First-principles data

Q: What does r²SCAN+rVV10 give for Na₂ScCl₅ in Cmcm, No. 63?
A: The 3d orbital population per Sc atom (occupied states) is 1.5, the 3p orbital population per Cl atom (occupied states) is 5.6 and the centroid of the occupied Cl 3p PDOS (E_VBM = 0) is -1.36 eV.

Q: What does r²SCAN+U give for Rb7GdFe6O2(PO4)8 in P-1?
A: The V_zz(Gd) is -6.36 ×10²¹ V/m², the electric field gradient asymmetry η at the gadolinium nucleus is 0.98, the absolute value of the nuclear quadrupole coupling constant of gadolinium is 195 MHz and the highest Gd NQR frequency is 112 MHz.

Task: estimate the r2SCAN result for NbPdAs₂ in Pnma, No. 62.
Answer: colour parameter L* 75, CIE a* 1, b* (CIELAB color) 1 and C* value in CIELAB color space 1

Task: estimate the r2SCAN result for CaMg₂Cu₂Sn₂ in R3̄m, No. 166.
Answer: reflectance dip wavelength 510 nm and reflectivity at the dip wavelength 45 %

Q: What does r2SCAN give for Ba3OsN3 in P63/m?
A: The interstitial electron count per f.u. is 0.13.

Task: estimate the r²SCAN+rVV10 result for Tl₂BiP₂S₇ in C2/c, No. 15.
Answer: B_0 22 GPa

Q: What does r²SCAN+U shifted to the HSE06 gap give for Rb₃AgNi₂F₉ in C2/m, No. 12?
A: The n_∞ is 1.75, the optical dielectric constant is 3.06, the n at 589 nm is 2.04, the Δn(λ → ∞) is 0.219, the birefringence at a wavelength of 589 nm is 0.462 and the E_onset (direct absorption, α = 1/μm) is 1.96 eV.

Task: estimate the r2SCAN result for TiNbSnN in P6̄m2, No. 187.
Answer: colour parameter L* 75, CIE a* 6, b* (CIELAB color) -2 and C* value in CIELAB color space 6

Task: estimate the r²SCAN+rVV10 result for SrCa₂SnBr₈ in P2/m, No. 10.
Answer: electron effective mass along [101] 0.33 m_0 and electron m* at 2° relative to [101̄] 22 m_0

Task: estimate the r2SCAN result for Mg5AgIn in P4/mmm.
Answer: real permittivity ε′ at 633 nm -27 and ε_2 at 633 nm 16

Task: estimate the r2SCAN result for Na3Sr2RuO6 in C2/m.
Answer: V_zz(Sr) 8.29 ×10²¹ V/m², electric field gradient asymmetry η at the strontium nucleus 0.38, absolute value of the nuclear quadrupole coupling constant of strontium 61.2 MHz, highest Sr NQR frequency 10.1 MHz, V_zz(Ru) -1.44 ×10²¹ V/m² and electric field gradient asymmetry η at the ruthenium nucleus 0.65

Task: estimate the r²SCAN+rVV10 result for CdI₂Cl₈ in C2/c, No. 15.
Answer: E_hull 27 meV per atom, E_coh per atom 1.96 eV per atom, density ρ 3.34 g cm⁻³ and DFT+SOC formation energy -0.622 eV per atom

Task: estimate the r²SCAN shifted to the HSE06 gap result for SrTcO₃ in Pnma, No. 62.
Answer: n_∞ 2.50, optical dielectric constant 6.27, n at 589 nm 2.73, Δn(λ → ∞) 0.010, birefringence at a wavelength of 589 nm 0.010 and E_onset (direct absorption, α = 1/μm) 2.89 eV

Q: What does r2SCAN give for VCrFeGe in F4̄3m, No. 216?
A: The unscreened plasma frequency is 2.76 eV, the root-mean-square Fermi velocity is 2.65 ×10⁵ m/s, the figure of merit ρ_0λ is 18.1 ×10⁻¹⁶ Ω m² and the current spin polarisation P is -100 %.

Task: estimate the r2SCAN result for YPdAs in P6₃/mmc, No. 194.
Answer: mean imaginary part of the interband dielectric function from 800 to 2500 nm 12

Q: What does r2SCAN give for MgIr₂Al in Fm3̄m, No. 225?
A: The closest Ir–Al contact distance is 2.62 Å and the closest Mg–Ir contact distance is 2.62 Å.